Computed values

crystal	theory	shortest distance to an Si atom at the transition state of the lowest-barrier hop [Å]	transition-state height above the clean surface's topmost atom, for the lowest-barrier hop [Å]	Bader charge at the transition state of the lowest-barrier hop [e]	adatom local spin magnetic moment, magnitude, by Hirshfeld analysis at the saddle of the minimum-barrier hop [μB]
lone Cr atom adsorbed on H-covered Si(100)-2×1 (two H per dimer, one on each Si atom)	r2SCAN+rVV10	2.62	-0.95	0.46	4.78